Relaxed structures from a DFT study of one impact of a neutral 15 eV Ar atom on chlorinated monoclinic HfO2(-111), with 2.3 terminal Cl and 6.9 bridging Cl per nm²; incident along the normal, aimed at a point 0.1 Å from the highest Hf atom, on a line that passes 0.10 Å from Hf at the top and 1.27 Å from O 1.5 Å below the top

They can include metastable forms, forms that only their symmetry keeps from distorting, and reference structures, such as a clean host or a free molecule. Many lattices were held, and may come from another functional. Learned potentials proposed many of the starting structures, and made any amorphous part.

A slab after an impact (48 Cl, 72 Hf and 120 O atoms), relaxed in RPBE with the first 84 atoms held:
240
Lattice="6.9255 11.0328 0 -16.8154 11.0328 0 0 0 25.3" pbc="T T F"
Cl -1.092 5.788 2.001
Cl -6.699 9.465 2
Cl 5.171 9.465 2
Cl -12.304 13.142 2
Cl -0.433 13.142 2
Cl -6.037 16.821 2.001
Cl -0.351 2.509 2.469
Cl -5.957 6.187 2.468
Cl -11.561 9.863 2.469
Cl 0.31 9.863 2.469
Cl -5.296 13.542 2.469
Cl -10.902 17.22 2.468
Cl -3.926 3.608 2.684
Cl -9.531 7.286 2.684
Cl 2.34 7.286 2.684
Cl -15.136 10.963 2.684
Cl -3.265 10.963 2.684
Cl -8.871 14.641 2.684
Cl 2.283 4.305 2.99
Cl -3.322 7.982 2.99
Cl -8.927 11.66 2.99
Cl 2.943 11.66 2.99
Cl -2.662 15.338 2.99
Cl -8.267 19.015 2.99
Hf -2.276 2.335 4.177
Hf -7.881 6.012 4.177
O -0.821 7.824 4.192
Hf -13.487 9.69 4.177
Hf -1.616 9.69 4.177
O -6.426 11.501 4.192
O 5.445 11.501 4.192
Hf -7.221 13.368 4.177
O -12.03 15.179 4.191
O -0.16 15.179 4.191
Hf -12.826 17.045 4.177
O -5.766 18.857 4.192
Hf -1.853 6.087 4.281
Hf -7.458 9.765 4.281
Hf 4.412 9.765 4.281
Hf -13.063 13.442 4.281
Hf -1.193 13.442 4.281
Hf -6.798 17.12 4.281
O -1.466 4.158 4.473
O -7.071 7.835 4.473
O 4.799 7.835 4.473
O -12.676 11.513 4.472
O -0.806 11.513 4.472
O -6.411 15.19 4.473
Hf 0.519 3.752 4.666
Hf -5.086 7.429 4.666
Hf -10.691 11.107 4.667
Hf 1.179 11.107 4.667
Hf -4.426 14.784 4.666
Hf -10.031 18.462 4.666
O -3.825 5.729 4.76
O -9.43 9.406 4.759
O 2.44 9.406 4.759
O -15.035 13.083 4.759
O -3.165 13.083 4.759
O -8.77 16.761 4.76
Hf -5.153 4.098 4.874
Hf -10.759 7.775 4.874
Hf 1.112 7.775 4.874
Hf -16.364 11.453 4.874
Hf -4.493 11.453 4.874
Hf -10.098 15.131 4.874
O 0.29 5.77 5.121
O -5.314 9.447 5.121
O -10.92 13.125 5.122
O 0.951 13.125 5.122
O -4.655 16.803 5.121
O -10.259 20.48 5.121
O -0.585 2.196 5.509
O -6.19 5.873 5.509
O -11.795 9.551 5.509
O 0.076 9.551 5.509
O -5.53 13.229 5.509
O -11.135 16.906 5.509
O -3.488 2.891 5.671
O -9.093 6.569 5.671
O 2.777 6.569 5.671
O -14.698 10.246 5.671
O -2.827 10.246 5.671
O -8.433 13.924 5.671
O -1.864 6.593 6.461
O -7.466 10.269 6.463
O 4.41 10.267 6.451
O -13.075 13.946 6.461
O -1.208 13.955 6.463
O -6.808 17.625 6.464
O 1.011 3.869 6.822
O -4.581 7.546 6.815
O -10.191 11.219 6.814
O 1.68 11.215 6.804
O -3.926 14.902 6.817
O -9.524 18.572 6.813
O -5.375 3.966 7.034
O -10.979 7.637 7.039
O 0.889 7.64 7.034
O -16.591 11.32 7.042
O -4.716 11.32 7.038
O -10.32 14.992 7.037
Hf -0.178 5.716 7.365
Hf -5.787 9.392 7.366
Hf -11.398 13.071 7.365
Hf 0.461 13.072 7.353
Hf -5.13 16.746 7.366
Hf -10.723 20.42 7.368
O -1.432 4.082 7.568
O -7.036 7.759 7.552
O 4.837 7.756 7.551
O -12.647 11.44 7.565
O -0.776 11.44 7.552
O -6.378 15.113 7.561
Hf -0.274 2.322 7.742
Hf -3.352 3.452 7.74
Hf -5.875 6.001 7.697
Hf 2.909 7.12 7.744
Hf -11.484 9.677 7.705
Hf 0.392 9.68 7.696
Hf -5.214 13.356 7.708
Hf -10.819 17.029 7.704
Hf -8.965 7.123 7.751
Hf -14.576 10.803 7.755
Hf -2.703 10.805 7.751
Hf -8.306 14.473 7.75
O -2.212 1.676 7.934
O -7.807 5.351 7.886
O -13.42 9.03 7.886
O -1.542 9.034 7.883
O -7.145 12.701 7.886
O -12.756 16.383 7.883
Hf -2.763 7.39 8.098
Hf 3.509 11.039 8.082
Hf -8.377 11.06 8.102
Hf -13.988 14.741 8.102
Hf -2.11 14.743 8.114
Hf -7.717 18.415 8.105
O -3.865 5.477 8.418
O -9.478 9.157 8.422
O 2.389 9.151 8.414
O -15.085 12.839 8.423
O -3.205 12.836 8.427
O -8.815 16.506 8.421
O 2.258 12.917 8.611
O 1.612 5.578 8.65
O -3.985 9.247 8.651
O -9.593 12.913 8.651
O -3.33 16.595 8.657
O -8.943 20.27 8.653
O -1.102 6.498 9.016
O -6.711 10.168 9.018
O 5.168 10.172 9.008
O -12.321 13.864 9.01
O -0.439 13.861 9.02
O -6.05 17.524 9.02
O -5.782 6.537 9.796
O -11.389 10.206 9.799
O 0.501 10.236 9.804
O -5.114 13.887 9.804
O -10.73 17.565 9.799
O -0.22 2.787 9.852
O -3.053 3.551 9.919
O -8.627 7.245 9.901
O 3.242 7.253 9.899
O -14.279 10.914 9.901
O -2.359 10.933 9.9
O -7.972 14.599 9.9
O -3.248 7.331 10.327
O -8.856 10.994 10.339
O 3.029 10.993 10.294
O -14.494 14.689 10.324
O -8.206 18.35 10.33
O -2.6 14.679 10.36
Hf -4.09 5.344 10.553
Hf -9.693 9.008 10.573
Hf 2.184 9.006 10.562
Hf -15.335 12.689 10.584
Hf -3.418 12.688 10.58
Hf 2.697 13.026 10.63
Hf -9.038 16.359 10.569
Hf 2.092 5.687 10.739
O -11.044 7.383 10.722
O 0.83 7.394 10.732
Hf -3.496 9.369 10.736
O -4.763 11.058 10.731
Hf -9.111 13.034 10.739
O -10.38 14.725 10.707
Hf -2.852 16.723 10.742
Hf -8.476 20.389 10.742
O -5.429 3.709 10.778
O -16.683 11.048 10.786
O -13.413 8.944 11.048
O -1.511 8.951 11.048
O -12.745 16.304 11.049
O -7.793 5.272 11.06
O -7.127 12.62 11.053
O -2.331 1.624 11.269
Hf -1.144 7.008 11.275
Hf -6.735 10.687 11.271
Hf 5.093 10.717 11.337
O -13.383 12.629 11.324
Hf -12.352 14.368 11.26
Hf -0.479 14.377 11.318
Hf -6.092 18.045 11.271
O -2.204 5.274 11.378
Hf -6.957 7.086 11.38
O -7.777 8.948 11.383
O 4.087 8.963 11.393
Hf -12.581 10.764 11.367
Hf -0.681 10.763 11.384
O -1.492 12.629 11.398
Hf -6.304 14.442 11.375
O -7.135 16.305 11.39
Hf -11.908 18.122 11.377
Hf -1.403 3.407 11.519
Cl 0.401 5.133 12.525
Cl -5.189 8.768 12.511
Cl -10.813 12.462 12.512
Cl -4.547 16.142 12.517
Cl -10.14 19.777 12.529
Cl 1.163 12.514 12.556
Cl -5.226 5.791 12.837
Cl -10.862 9.496 12.831
Cl 1.031 9.526 12.835
Cl -4.591 13.169 12.841
Cl -10.213 16.812 12.832
Cl 0.439 2.151 12.856
Cl -8.85 6.878 13.102
Cl 3.028 6.883 13.104
Cl -14.441 10.557 13.105
Cl -2.578 10.565 13.101
Cl -8.188 14.217 13.102
Cl -2.745 3.383 13.565
Cl -1.701 7.318 13.609
Cl -7.278 10.965 13.621
Cl -12.928 14.637 13.604
Cl -6.641 18.331 13.621
Cl 4.635 10.905 13.7
Cl -1.044 14.65 13.652
